Simulation summary

Crystal & Case & Theory & Remark & Minimum interatomic distance to Sb [Å] \\
\hline
an extra Sb atom in amorphous AlN & charge 0, mean over cells' lowest sites & r2SCAN & this method missed its lab check; a learned potential made the glass; charge or spin leaves the guest in some cells & 2.12 \\